Computed values

Compound	Symmetry	Case	Functional	Remark	Mean electron effective mass [electron masses]
AlB3N4	C2/m, monoclinic	+0.5% biaxial strain in the (001) plane	r2SCAN+rVV10	-	0.86
AlInSc2O6	R3, rhombohedral	-	DFT-PBEsol	-	0.49
ordered In0.2Ga0.8N	R3m, rhombohedral	-	DFT-r2SCAN	-	0.12
K2SbNbO6	Pmm2, orthorhombic	-3% biaxial strain in the (100) plane, other dimensions held	RPBE	-	0.27
ordered Hf0.75Zr0.25S2	P2/m, monoclinic	-	DFT-PBE	doubtful	0.56
GaIn3Se3S	-	nanosheet	DFT-PBE	-	0.19
InLiO2	Cmmm, orthorhombic	-	DFT-PBE	-	0.29
SnCsClI2	Pmmm, orthorhombic	-0.5% uniaxial strain along [010]	LAK	-	0.84